Within r2SCAN meta-GGA, FeRhIrZn in F-43m, no. 216 is found to have a formation energy from the elements of -0.33 eV atom⁻¹.
KCu2(SeO4)2(OH)2 in C2/m, no. 12 was studied in r2SCAN meta-GGA, where its formation energy from the elements equals -0.88 eV atom⁻¹.
TaFe4Zn in F-43m was studied in r2SCAN meta-GGA, where its formation energy from the elements equals 0.00 eV atom⁻¹.
Within r2SCAN meta-GGA, AgNiTe in P4/nmm, no. 129 is found to have a formation energy from the elements of -0.02 eV atom⁻¹.
IrBiSb in P21/c was studied in r2SCAN meta-GGA, where its formation energy from the elements equals -0.26 eV atom⁻¹.
RbLi2(OH)3 in P21/m, no. 11 was studied in r2SCAN meta-GGA, where its formation energy from the elements equals -1.59 eV atom⁻¹.
La2O2(SO4) in C2/c was studied in r2SCAN meta-GGA, where its formation energy from the elements equals -2.96 eV atom⁻¹.
Within r2SCAN meta-GGA, BaMg11Al in C2/m, no. 12 is found to have a formation energy from the elements of -0.06 eV atom⁻¹.
Within r2SCAN+rVV10, C14H10N6S4Zn in P21212 is found to have a formation energy from the elements of 0.01 eV atom⁻¹.
Ca3RhSn in Fmmm, no. 69 was studied in r2SCAN meta-GGA, where its formation energy from the elements equals -0.52 eV atom⁻¹.
Within r2SCAN+U, Rb2FeF4 in I4/mmm, no. 139 is found to have a formation energy from the elements of -2.83 eV atom⁻¹.
Within r2SCAN meta-GGA, NbIr5Ga4 in P4/mmm, no. 123 is found to have a formation energy from the elements of -0.51 eV atom⁻¹.